Simulation summary

Compound, Space group, Case, Method, Result
HgSb₂, P3̄m1, "point defect Nᵢ×, supercell size: 27 atoms", HSE06, density of states within about 0.4 eV of the Fermi level 0.252 states/eV per atom
ThOI₂, R3m, -, rVV10, bulk modulus 43 GPa
In2Ga6Se7S, -, sheet, PBEsol, ionization energy 5.8 eV
Be3Zn2CdSe3Te3, P31m, -, PBEsol, volume 23 Å³ per atom
Ge₂Si, Pmm2, "point defect P_Si (site 1 of 4), on 1 of 16 sublattice sites", r2SCAN, lattice constant a 3.948 Å; lattice constant b 3.977 Å; lattice constant c 16.66 Å; mean distance from the doped site to its 4 nearest neighbours 2.421 Å; change in volume per atom -0.046 %
Y₂Au₂Bi, P4/mbm, -, PET-OMat-S (machine-learned potential), elastic constant C44 28.71 GPa; Poisson's ratio (Hill average) 0.361; longitudinal speed of sound in a polycrystal 3.138 km/s; transverse speed of sound in a polycrystal 1.463 km/s; elastic Debye temperature 168.2 K
Ga₈P₂As₃Sb₃, P3m1, "point defect V_Ga× (site 7 of 8), vs. pure elements, 48 atoms/cell", r²SCAN+rVV10, formation energy 3.8 eV
Ni₂AgCuIn₈, P422, -, r2SCAN, lattice constant a 6.629 Å; lattice constant c 5.359 Å